Computed values

| Formula | Symmetry | Method | Volume [Å³ per atom] |
|---|---|---|---|
| Sc2YAlN4 | Cm | PET-OMat-S (machine-learned potential) | 11.7 |
| CdZnSeTe | P3m1 | SevenNet-0 (machine-learned potential) | 29.7 |
| ordered Al0.25Ga0.75Bi | P-43m | DFT (PBE) | 33.5 |
| Hg2PbS2Se | I-4m2 | PET-OMAD-S (machine-learned potential) | 29.4 |